Computed values

[hybrid DFT (HSE06)] MnHfAs2O8 in I-4m2, F substituting for O (2-fold site), 1 in 24 (remark: not the ground state): a-axis length = 6.795 Å, unit cell dimension c = 6.180 Å, average distance from the impurity site to its closest neighbour = 2.053 Å, relative change in volume per atom = 1.537 %
[hybrid DFT (HSE06)] La₂PtGa in P2₁/m, (100) surface plane, film thickness 17.1 Å (remark: doubtful: it includes the strain energy of another functional's geometry): specific surface energy = 0.88 J m⁻²
[rVV10] ZrSSe in Pmn2₁, 2D slab, 1-layer-thick film: cleavage energy E_cl = 0.35 J m⁻²
[hybrid DFT (HSE06)] Sc₃Ni₂Ga in P4/mmm, (101) surface plane, film thickness 12.0 Å: DOS within ~0.2 eV of E_F = 0.398 states/eV per atom
[DFT (LDA)] Ca4NAsTe in Cmcm, P substituting for As, 1 in 4: calculated widest DOS gap near the Fermi level E_F = 0.630 eV, calculated ε(lowest unoccupied) − ε(highest occupied) = 0.630 eV
[PBEsol+SOC] NaTiAlTaO₆ in R3: highest spin moment of any atom = 0.546 Bohr magnetons, maximum absolute local orbital moment = 0.009 Bohr magnetons, energy of mixing ΔE_mix (reference states: NaAl₂TaO₆ and NaTi₂TaO₆, both in space group R3̄) = 20.42 meV/atom
[MS-B86bl] MoReS₃Te in Pmn2₁, 2D slab, 1-layer-thick film (remark: doubtful: the differences between the cells may be largely numerical noise or rounding): DOS within ~0.2 eV of E_F = 0.629 states/eV per atom
[PET-OMAD-S+D3(BJ) (machine-learned potential)] Hg₃Se₂Te in Cc, (010) surface plane, film thickness 20.0 Å: specific surface energy = 0.38 J m⁻²
[PBEsol+DMFT] Fe₂NiAl₃ in P4/mmm, Sn replacing Al (next to 6 Al, 4 Fe and 4 Ni), 1/12 substitution: maximum long-time d-shell magnetic moment in the paramagnetic phase = 0.440 Bohr magnetons, largest instantaneous d-shell magnetic moment = 1.672 Bohr magnetons
[MS-PBEl] Ni3Al in Pmmn, (100) surface, 8.1 Å film: DOS within ~0.2 eV of E_F = 1.357 states/eV per atom
[hybrid DFT (HSE06)] Ni₅Al in P6̄2m, (101̄0) surface plane, film thickness 7.4 Å: DOS within ~0.2 eV of E_F = 0.246 states/eV per atom, spin polarization near the Fermi level = 9.67 %, highest spin moment of any atom = 0.910 Bohr magnetons
[hybrid DFT (HSE06)] Sn2CN2O in Pccn, Se substituting for N, 1 in 16: calculated widest DOS gap near the Fermi level E_F = 1.039 eV, calculated ε(lowest unoccupied) − ε(highest occupied) = 0.000 eV